compound  system  method  remark  result
dissociation of adsorbed MoCl5 into adsorbed MoCl4 and Cl on Al-precovered Mo(321) (5.4 Al atoms per nm²)  A = 1.11 nm²  harmonic transition-state theory on r²SCAN+rVV10//rev-vdW-DF2  the same calculation in rev-vdW-DF2 missed its lab check on clean surfaces' barriers; it may split as it lands; may be too fast, as any rise to the separated fragments isn't counted  decadic logarithm of the forward rate coefficient in s⁻¹ at 200 °C 13.0; decadic logarithm of the forward rate coefficient in s⁻¹ at 300 °C 13.1; decadic logarithm of the forward rate coefficient in s⁻¹ at 400 °C 13.0
the reaction CH2CCH* → CH2* + CHC* on Al-terminated NiAl(100)  -  harmonic transition-state theory on RPBE//rev-vdW-DF2  -  decadic logarithm of the forward rate coefficient in s⁻¹ at 200 °C -6.6; decadic logarithm of the forward rate coefficient in s⁻¹ at 300 °C -3.1; decadic logarithm of the forward rate coefficient in s⁻¹ at 400 °C -0.7; log10 kb (s⁻¹ per site, unit coverages) at 300 °C -1.2
BH3(a) → BH2(a) + H(a) on Ir(111) precovered with 1.9 hexafluoroacetylacetonato ligands/nm²  1.61 nm² cell, hfac: hexafluoroacetylacetonate  harmonic transition-state theory on rev-vdW-DF2  this method missed its lab check on clean surfaces' barriers; no saddle was found on the path  decadic logarithm of the forward rate coefficient in s⁻¹ at 200 °C 12.5; decadic logarithm of the forward rate coefficient in s⁻¹ at 300 °C 12.9; decadic logarithm of the forward rate coefficient in s⁻¹ at 400 °C 13.1; log10 kb (s⁻¹ per site, unit coverages) at 300 °C 12.8
the reaction Rh(C2H4)2(acac)* → Rh(C2H4)2* + acac* on Rh(211) precovered with 5.6 Al per nm²  1.78 nm² cell, acac: acetylacetonate  harmonic transition-state theory on optB88-vdW//rev-vdW-DF2  the same calculation in rev-vdW-DF2 missed its lab check on clean surfaces' barriers; it may split as it lands; may be too fast, as any rise to the separated fragments isn't counted  decadic logarithm of the forward rate coefficient in s⁻¹ at 200 °C 11.0; decadic logarithm of the forward rate coefficient in s⁻¹ at 300 °C 11.2; decadic logarithm of the forward rate coefficient in s⁻¹ at 400 °C 11.4